Computed values

With r2SCAN on HSE06 geometries, we obtain for a Ga monovacancy complexed with a N monovacancy (VGa–VN) in GaN (charge -1, spin 1/2, about C1 symmetry, nucleus: N with 4 Ga at 1.94 to 1.96 Å, 2.97 Å from the atom with the most spin) (remark: in a test radical the isotropic part was over 25% off the all-electron value) an isotropic ¹⁴N hyperfine coupling a of 4.63 MHz and an axial ¹⁴N hyperfine coupling b (A∥ = a + 2b) of 2.19 MHz.

Calculations on Fe on Si's site in β-Si3N4 [P63/m] (charge 0, spin 2, about Cs symmetry, nucleus: N with 2 Si at 1.70 to 1.71 Å and 1 Fe at 1.86 Å, 1.86 Å from the atom with the most spin, mean of 2 alike) with r2SCAN on HSE06 geometries (remark: the ground state is unsure; in a test radical the isotropic part was over 25% off the all-electron value) yield an isotropic ¹⁴N hyperfine coupling a of 6.98 MHz and an axial ¹⁴N hyperfine coupling b (A∥ = a + 2b) of 1.40 MHz.